crystal & space group & case & method & result \\
\hline
Bi$_3$SbO$_7$ & P$\bar{1}$, no. 2 & - & r2SCAN with the gap of HSE06, with independent particles & highest principal refractive index n$_{max}$ (λ → ∞) 2.27; E$_0$ (Wemple-DiDomenico model) 7.4 eV \\
Ca$_3$Al$_2$Sb$_4$ & Pnnm, no. 58 & (100)-oriented surface & r2SCAN & surface energy σ 0.5 J/m^2 \\
Cs2Mg5Ga3 & I4/mmm & - & r2SCAN & volumetric mass density 3.38 g/cc; E$_{compound}$ − E$_{competing}$ phases 42 meV/atom; cohesive energy E$_c$ 1.94 eV atom⁻¹; electronic DOS g(E$_F$) 0.57 per eV per atom \\
AgAl$_3$As$_2$Te$_2$ & P$\bar{4}$m2, no. 115 & - & r2SCAN & λ (r2SCAN, 0.1 holes/atom) 0.16; r2SCAN logarithmically averaged phonon energy ħω_log at a doping of 0.1 holes per atom 9.2 meV; anisotropic T$_c$ at a doping of 0.1 holes per atom (r2SCAN) 0.0 K; r2SCAN T$_c$ for p-type doping of 0.1 holes per atom 0.0 K \\
CuZr4S8 & F-43m & - & r2SCAN & smallest principal value of ħω_p 2.38 eV; plasma frequency anisotropy ω$_p$,mid/ω$_p$,max along the principal axes 1; planar-surface α$_s$ 70 %; visible light transmittance of a film 10 nm thick 40 %; LSPR quality factor −ε′/ε″ (λ = 633 nm) 0.00; spectral reflectance at 633 nm 38 % \\
Ba$_8$AuBi$_5$ & I$\bar{4}$, no. 82 & (103)-oriented surface & r2SCAN+rVV10 & surface energy σ 0.6 J/m^2 \\
InSbSe$_4$ & P2/m, no. 10 & - & r2SCAN+rVV10 & majority-minus-minority spin polarisation of the current 0.00 %; v$_F$ (rms) 2.75 10⁵ m/s; ħω_p (minimum over directions) 0.73 eV; product of bulk resistivity and electron mean free path 186.0 10⁻¹⁶ Ω m²; product of bulk resistivity and mean free path along the most favourable axis 122.6 10⁻¹⁶ Ω m²; ρλ along the worst axis 285.2 10⁻¹⁶ Ω m² \\
WAlSi & P3$_2$12, no. 153 & - & r2SCAN & volumetric mass density 9.34 g/cc; E$_{compound}$ − E$_{competing}$ phases 0 meV/atom; cohesive energy E$_c$ 5.66 eV atom⁻¹; electronic DOS g(E$_F$) 0.49 per eV per atom \\